Within r²SCAN, Sr2Pd8P (space group Amm2, #38) is found to have a worst-axis ρ0λ of 50.0 ×10⁻¹⁶ Ω m².
Within r²SCAN+rVV10, CuHfSnS3 (space group Pmma, #51) is found to have a worst-axis ρ0λ of 159 ×10⁻¹⁶ Ω m².
Within r²SCAN, Ba3Au4Al4 (space group Cmcm) is found to have a worst-axis ρ0λ of 37.0 ×10⁻¹⁶ Ω m².
Within r²SCAN, TaNiP2 (space group Pnma, #62) is found to have a worst-axis ρ0λ of 35.2 ×10⁻¹⁶ Ω m².
Ir2CoSi (space group Cmcm) was studied in r²SCAN, where its worst-axis ρ0λ equals 24.9 ×10⁻¹⁶ Ω m² and its transport spin polarization equals 47 %.
Mn2O3F (space group Amm2, #38) was studied in r²SCAN+U, where its worst-axis ρ0λ equals 278 ×10⁻¹⁶ Ω m² and its transport spin polarization equals 100 %.
Pd7CuAg4 (space group P-3m1, #164) was studied in r²SCAN, where its worst-axis ρ0λ equals 20.5 ×10⁻¹⁶ Ω m².
TiPt3Al (space group C2/c) was studied in r²SCAN, where its worst-axis ρ0λ equals 39.5 ×10⁻¹⁶ Ω m².
YPt8P2 (space group C2/m, #12) was studied in r²SCAN, where its worst-axis ρ0λ equals 23.0 ×10⁻¹⁶ Ω m².
Sc2InGe (space group P21/m, #11) was studied in r²SCAN, where its worst-axis ρ0λ equals 35.1 ×10⁻¹⁶ Ω m².
Within r²SCAN, Y3Ni8Sn (space group R3m) is found to have a worst-axis ρ0λ of 25.3 ×10⁻¹⁶ Ω m² and a transport spin polarization of -6 %.
Within r²SCAN, Pd2VTe4 (space group C2/m, #12) is found to have a worst-axis ρ0λ of 34.0 ×10⁻¹⁶ Ω m².